PBEsol predicts that rock-salt TaC has a formation energy of -0.67 eV per atom. Measurements on TaC (Fm-3m) find a formation enthalpy of -144.63 kJ/mol (298 K). PBE gives trigonal LiCaAlF₆ [#149] a formation energy of -3.54 eV per atom. LDA predicts that cubic NiV₂ [#225] has a formation energy of 0.49 eV per atom. MACE-MPA-0 (machine-learned potential) gives trigonal ordered WS₁.₅Te₀.₅ [#156] (remark: doubtful: it includes the strain energy of another functional's geometry) a formation energy of -0.56 eV per atom. PBEsol gives LuSi2TaO8 [I-4m2] (remark: doubtful) a formation energy of -3.04 eV per atom. PET-OMat-S (machine-learned potential) gives hexagonal NiAgSn₂Al₂ [#187] a formation energy of 0.08 eV per atom. PBEsol gives WGa2B2 [Imm2] a formation energy of 0.22 eV per atom. MACE-MPA-0 (machine-learned potential) gives InAlPBi [R3m] a formation energy of -0.11 eV per atom. PET-MAD-S 1.6 (machine-learned potential) gives rhombohedral TiSnSi₈C₁₀ [#160] a formation energy of -0.14 eV per atom. PBEsol gives orthorhombic CsPbI₂Br [#47] (input structure in space group P21/m) a formation energy of -1.22 eV per atom. LDA gives trigonal AuInSe₂ [#156] a formation energy of -0.19 eV per atom. revPBE predicts that orthorhombic ordered Ba₀.₅Ca₀.₅ZrO₃ [#65] (remark: doubtful: it includes the strain energy of another functional's geometry) has a formation energy of -3.07 eV per atom. SCAN gives monoclinic Ge₂As₂STe₄ [#8] (remark: doubtful: it includes the strain energy of another functional's geometry) a formation energy of 0.00 eV per atom. LDA predicts that a freestanding sheet of ZrVP₂Cl₂ has a formation energy of -0.84 eV per atom. LDA predicts that rhombohedral Si₄C₃Ge [#160] has a formation energy of 0.04 eV per atom. LDA predicts that trigonal WNbSe₂Te₂ [#156] (remark: doubtful: it includes the strain energy of another functional's geometry) has a formation energy of -0.48 eV per atom. PET-OMAD-S (machine-learned potential) predicts that trigonal Cs₂RbPb₃I₉ [#164] has a formation energy of -1.10 eV per atom. PBE gives rhombohedral Y₂Sc₂InN₅ [#160] (remark: doubtful: it includes the strain energy of another functional's geometry) a formation energy of -1.36 eV per atom. LDA gives monoclinic LiCdGa₂ [#10] (remark: doubtful: it includes the strain energy of another functional's geometry) a formation energy of -0.13 eV per atom. PET-OMat-S (machine-learned potential) gives orthorhombic TaZr₂MoB₈ [#47] a formation energy of -0.74 eV per atom. r2SCAN gives monoclinic YScInN₃ [#12] (C2/m-ordered, unlike-pair fraction 57%) a formation energy of -1.35 eV per atom. PW91 predicts that monoclinic TaVO₅ [#6] (remark: doubtful: it includes the strain energy of another functional's geometry) has a formation energy of -2.66 eV per atom. rev-vdW-DF2 gives a sheet of SnGeSeTe a formation energy of -0.16 eV per atom. PET-OMAD-S (machine-learned potential) predicts that trigonal GaCCl [#164] (remark: doubtful: it includes the strain energy of another functional's geometry) has a formation energy of -0.09 eV per atom.